Calculated properties

Task: estimate the r2SCAN meta-GGA result for Al2Si2O7 (#15).
Answer: position of the strongest Raman peak 492 cm-1, percentage contribution of the strongest mode to the total integrated Raman intensity 24, Raman efficiency of the strongest peak 13 ×10⁻⁹ per cm per sr, sum of the scattering efficiencies of all Raman lines 54 ×10⁻⁹ per cm per sr and average electronic dielectric constant 2.71

Task: estimate the r2SCAN meta-GGA result for Mg2PN3 (Cmc21).
Answer: position of the strongest Raman peak 1002 cm-1, percentage contribution of the strongest mode to the total integrated Raman intensity 42, Raman efficiency of the strongest peak 43 ×10⁻⁹ per cm per sr, sum of the scattering efficiencies of all Raman lines 100 ×10⁻⁹ per cm per sr and average electronic dielectric constant 3.97

Task: estimate the r2SCAN meta-GGA result for spinel Mg2SiO4.
Answer: position of the strongest Raman peak 833 cm-1, percentage contribution of the strongest mode to the total integrated Raman intensity 54, Raman efficiency of the strongest peak 17 ×10⁻⁹ per cm per sr, sum of the scattering efficiencies of all Raman lines 32 ×10⁻⁹ per cm per sr and average electronic dielectric constant 2.90

Q: What does r2SCAN meta-GGA give for Na4SnO3 (Cc)?
A: The position of the strongest Raman peak is 190 cm-1, the percentage contribution of the strongest mode to the total integrated Raman intensity is 10, the Raman efficiency of the strongest peak is 67 ×10⁻⁹ per cm per sr, the sum of the scattering efficiencies of all Raman lines is 680 ×10⁻⁹ per cm per sr and the average electronic dielectric constant is 3.48.